Computed values

Formula & Symmetry & Case & Method & Remark & ΔE$_{sub}$ [eV] \\
\hline
BaInSnH & No. 156 & germanium replacing indium, substitution level 1/9 & r²SCAN+rVV10 & doubtful & 0.77 \\
CsCl-type RhIn & No. 221 & silicon replacing rhodium, substitution level 1/16 & SG4 & - & 2.29 \\
Ag$_{2}$TcBr$_{6}$ & - & zinc replacing silver in a sheet, substitution level 1/8 & PET-OMAD-S (machine-learned potential) & - & -1.41 \\
In$_{7}$P$_{5}$As$_{2}$ & No. 119 & zinc replacing indium (site 2 of 4), substitution level 1/14 & HSE06 & doubtful: it includes the strain energy of another functional's geometry & 1.00 \\
HfSn$_{2}$PtS$_{8}$ & No. 156 & bromine replacing sulfur (site 6 of 8), substitution level 1/24 & LDA & doubtful & -0.05 \\
Ti2Ta & P21/m & Ag substituting for Ti (site 1 of 8), 1 in 32 & PBEsol & - & 0.10 \\
La$_{2}$MoO$_{6}$ & No. 142 & platinum replacing molybdenum, substitution level 1/4 & r²SCAN+rVV10 & doubtful: it includes the strain energy of another functional's geometry & 9.77 \\
Ru5Si3 & Pbam & Fe substituting for Ru (next to 7 Ru and 6 Si), 1 in 20 & r2SCAN & - & 0.24 \\
Cu3AsSe4 & I-42m & Nb substituting for Cu (site 2 of 2), 1 in 15 & PET-OMat-S (machine-learned potential) & - & -0.64 \\
Cs2KIrO6 & Fm-3m & S substituting for O, 1 in 24 & SevenNet-l3i5 (machine-learned potential) & - & 0.70 \\
Ta$_{3}$Pd & No. 223 & gold replacing palladium, substitution level 1/8 & HSE06 & - & 0.71 \\
SnS$_{2}$ & No. 141 & rhodium replacing tin, substitution level 1/8 & r2SCAN & doubtful: it includes the strain energy of another functional's geometry & 0.46 \\